At the HISS level, a neutral Ba vacancy in Ba2InGa7 in P-4m2 (30-atom cell) shows a N(E) within ~0.4 eV of E_F of 0.253 states/eV per atom. At the r2SCAN+D3(BJ)-ATM level, Cu₅Pd₆Ge in No. 65 shows a N(E) within ~0.4 eV of E_F of 0.267 states/eV per atom. According to r2SCAN, Tl substituting for In (11-fold site) in Pd2In3 in P-3m1 (1 in 27) has a N(E) within ~0.4 eV of E_F of 0.257 states/eV per atom. At the PBEsol level, Al on the Pt site in PtY₂Si₃ in No. 191 (1 in 4) shows a N(E) within ~0.4 eV of E_F of 0.314 states/eV per atom. At the r2SCAN level, Fe substituting for Cr in NbCrPt6 in P4/mmm (1 in 4) shows a N(E) within ~0.4 eV of E_F of 0.664 states/eV per atom, a spin polarisation near the Fermi level of 22.42 %, a net magnetic moment of the simulation cell (spin only) of 16.18 Bohr magnetons and a maximum local spin moment of 3.647 Bohr magnetons. According to PBEsol, a neutral Zn self-interstitial in ZnCa₃ in No. 63 (24-atom cell) has a N(E) within ~0.4 eV of E_F of 1.015 states/eV per atom. At the HSE12s level, In on the Ga site (next to 2 Ga and 1 Zn) in Ga₄Zn₂Y₃ in No. 12 (1 in 12) shows a N(E) within ~0.4 eV of E_F of 0.382 states/eV per atom. According to r2SCAN, Sn₃NbS₈ in No. 10 has a N(E) within ~0.4 eV of E_F of 0.197 states/eV per atom. At the SG4 level, neutral N in an interstitial position in MoNb₆TaC₄ in No. 156 (48-atom cell) shows a N(E) within ~0.4 eV of E_F of 0.402 states/eV per atom. According to HSE06, Ge on the Al site in Al₂Ni₃Sr in No. 191 (1 in 12) has a N(E) within ~0.4 eV of E_F of 0.327 states/eV per atom. According to PBEsol, Ga on the Al site (site 2 of 2) in Al₃Fe₄Ge in No. 123 (1 in 12) has a N(E) within ~0.4 eV of E_F of 1.015 states/eV per atom, a spin polarisation near the Fermi level of -41.26 % and a maximum local spin moment of 0.719 Bohr magnetons. According to PBEsol, a substitutional Nb dopant in hexagonal close-packed nickel (1 in 36) has a N(E) within ~0.4 eV of E_F of 1.572 states/eV per atom, a spin polarisation near the Fermi level of -61.04 % and a maximum local spin moment of 0.678 Bohr magnetons. At the r2SCAN level, NiRhV₃Ta₃ in No. 146 shows a N(E) within ~0.4 eV of E_F of 0.944 states/eV per atom, a Voigt–Reuss–Hill shear modulus of 102.1 GPa, a Young's modulus (Voigt–Reuss–Hill average) of 265.6 GPa, an enthalpy of mixing ΔH_mix from the Pm-3 end members V₆RhNi and Ta₆RhNi of 22.70 meV per atom, a Hill-averaged Poisson ratio of 0.300 and a longitudinal wave velocity of the polycrystalline aggregate of 5.456 km s⁻¹. At the HSE12 level, Al₄Ga₃MgCa₂ in No. 115 shows a N(E) within ~0.4 eV of E_F of 0.198 states/eV per atom. According to PBEsol, Cd on the Cu site in CuLaBaO₄ in No. 107 (1 in 5) (remark: doubtful: the average over energy may be far from the value at the Fermi level itself, and can even change the other way) has a N(E) within ~0.4 eV of E_F of 0.273 states/eV per atom. According to optB88-vdW, a neutral Cr-on-Ti antisite defect (site 3 of 4) in CrTi₈WC₁₀ in No. 12 (40-atom cell) has a N(E) within ~0.4 eV of E_F of 0.330 states/eV per atom, a spin polarisation near the Fermi level of 18.82 %, a net magnetic moment of the simulation cell (spin only) of 4.652 Bohr magnetons and a maximum local spin moment of 1.753 Bohr magnetons. According to rev-vdW-DF2, Cu₃AsS₄ in No. 215 has a N(E) within ~0.4 eV of E_F of 0.468 states/eV per atom. According to r2SCAN+SOC, Ga₂IrSr₂ in No. 12 has a N(E) within ~0.4 eV of E_F of 0.634 states/eV per atom. According to r2SCAN+rVV10, CoNi3CuAl5 in P4mm has a N(E) within ~0.4 eV of E_F of 0.351 states/eV per atom, a spin polarisation near the Fermi level of 2.09 % and a maximum local spin moment of 0.800 Bohr magnetons. At the HSE06 level, a neutral Ge vacancy in Hf2GeSb in P63/mmc (32-atom cell) shows a N(E) within ~0.4 eV of E_F of 0.402 states/eV per atom. According to r2SCAN+rVV10, GaNb₂Ti₂C₃ in No. 194 has a N(E) within ~0.4 eV of E_F of 0.426 states/eV per atom. According to r2SCAN+SOC, ZrHfCN in No. 156 has a N(E) within ~0.4 eV of E_F of 0.217 states/eV per atom. At the HSE12s level, Sb on the Te site (site 4 of 5) in Pt₂Hf₂Se₃Te₅ in No. 8 (20% Sb) shows a N(E) within ~0.4 eV of E_F of 0.186 states/eV per atom. According to HSE12, CuAg₃Ba₄ in No. 25 has a N(E) within ~0.4 eV of E_F of 0.588 states/eV per atom.